Simulation summary

tetragonal Sr₅PbP₂ (space group I4/mcm, tetragonal) by r2SCAN+rVV10 => Sr–P nearest-neighbor distance 2.95 Å, Sr–Pb nearest-neighbor distance 3.64 Å
YMgAg (space group P-62m) by r2SCAN meta-GGA => stiffness coefficient c11 82.4 GPa, stiffness coefficient c12 44.2 GPa, stiffness coefficient c13 57.5 GPa, stiffness coefficient c33 70.9 GPa, stiffness coefficient c44 33.7 GPa
tetragonal Ti₃Co₄Sn (space group P4/mmm, tetragonal) by r2SCAN meta-GGA (remark: metallic, and in good metals electrons carry most of the heat) => B/G 1.76, compressional wave velocity 6.21 km s⁻¹, speed of sound (transverse waves) 3.53 km s⁻¹, mean sound speed 3.92 km s⁻¹, Debye temperature 488 K, glass limit of κ_lat 1.3 W/m-K
Sr4ZnGa (space group P-1) by r2SCAN meta-GGA => theoretical bandgap energy 0.00 eV
hexagonal Ba₃Ca₃As₄P₂ (space group P6̄2m, hexagonal) by HSE06 hybrid DFT => theoretical min. direct gap 1.40 eV, theoretical E_gap with SO coupling 0.85 eV
monoclinic Rb₂TlNpCl₆ (space group P2₁/c, monoclinic) by r2SCAN+U => cell volume per atom 34.9 Å^3/atom
C10H14AgNO6S (space group P21) by r2SCAN+rVV10 => m*_h (∥ [101]) 0.72 m_0, b-axis hole effective mass 5.6 m_0
trigonal AgMnVCl₆ (space group P3̄1c, trigonal) by HSE06 hybrid DFT => theoretical min. direct gap 2.17 eV
Li4BaN2 (space group I41/amd) by r2SCAN meta-GGA => effective mass of conduction electrons within the a–b plane 0.36 m_0, m_e* along c 0.32 m_0
monoclinic Nb₃Sb₃O₁₃ (space group Cm, monoclinic) by r2SCAN meta-GGA => mean net atomic charge of Nb from Bader analysis 2.90 e, mean net atomic charge of Sb from Bader analysis 2.38 e, mean net atomic charge of O from Bader analysis -1.22 e
tetragonal Na₂SrUF₈ (space group I4̄m2, tetragonal) by r2SCAN+U => average Bader volume of Na 8.5 Å3, average Bader volume of Sr 15.9 Å3, average Bader volume of U 16.2 Å3, average Bader volume of F 15.4 Å3
monoclinic CaAu₆In₂ (space group C2/m, monoclinic) by r2SCAN meta-GGA => reflectance (λ = 450 nm) 67 %, reflectance (λ = 550 nm) 70 %, reflectance (λ = 633 nm) 72 %, reflectance (λ = 650 nm) 71 %
triclinic BiNiNbO₅ (space group P1̄, triclinic) by HSE06 hybrid DFT => theoretical min. direct gap 4.46 eV, theoretical E_gap with SO coupling 4.13 eV
monoclinic Ti₄VZn (space group C2/m, monoclinic) by r2SCAN meta-GGA => formation energy per atom -0.08 eV per atom
monoclinic Sc₂PuI₆ (space group C2/m, monoclinic) by HSE06 hybrid DFT => theoretical bandgap energy 0.50 eV
triclinic MnPS₄ (space group P1̄, triclinic) by r2SCAN+rVV10 => hole effective mass at 14° from the normal to the ab plane 1.5 m_0, effective hole mass along a direction 21° from the a axis 3.8 m_0, effective hole mass along a direction 18 degrees from the crystallographic b axis 12 m_0
triclinic Mn₆O₅F₇ (space group P1, triclinic) by r2SCAN+U => ΔE to next VB (same spin) 0.22 eV
tetragonal Y₄RuPt₃ (space group P4/mmm, tetragonal) by r2SCAN meta-GGA => per-atom electron population of the occupied Y(4d) states 2.0, band center ε_4d − E_F of occupied Y states -2.79 eV, per-atom electron population of the occupied Ru(4d) states 7.5, band center ε_4d − E_F of occupied Ru states -1.73 eV, per-atom electron population of the occupied Pt(5d) states 9.0, band center ε_5d − E_F of occupied Pt states -3.49 eV
tetragonal Gd₂VO₄(PO₄) (space group I4̄m2, tetragonal) by r2SCAN meta-GGA => effective DOS N_v (T = 300 K) 2.8e+20 cm⁻³, ΔE to next VB (same spin) 0.06 eV, energy distance to the opposite-spin VBM 0.02 eV
SrMg4Cu (space group Pmma) by r2SCAN meta-GGA => absolute value of eQV_zz/h at the copper nucleus 5.19 MHz, highest nuclear quadrupole resonance frequency of copper 2.93 MHz
monoclinic Hf₃ZnN (space group C2/m, monoclinic) by r2SCAN meta-GGA => formation energy per atom -0.91 eV per atom
hexagonal BaMn₂Al₉ (space group P6/mmm, hexagonal) by r2SCAN meta-GGA (remark: metallic, and in good metals electrons carry most of the heat) => B/G 1.32, compressional wave velocity 6.32 km s⁻¹, speed of sound (transverse waves) 3.88 km s⁻¹, mean sound speed 4.28 km s⁻¹, Debye temperature 480 K, glass limit of κ_lat 1.1 W/m-K
tetragonal CrMn₂Rh₉ (space group P4/mmm, tetragonal) by r2SCAN meta-GGA => formation energy per atom -0.20 eV per atom
tetragonal LiNd₅Se₈ (space group I4̄, tetragonal) by r2SCAN+rVV10 shifted to the HSE06 gap => long-wavelength index of refraction 2.87, ion-clamped dielectric constant 8.23, index of refraction n for 589 nm light 3.19, Δn (long-wavelength limit) 0.032, refractive-index anisotropy at 589 nm 0.024, direct absorption edge (α = 1 μm⁻¹) 2.47 eV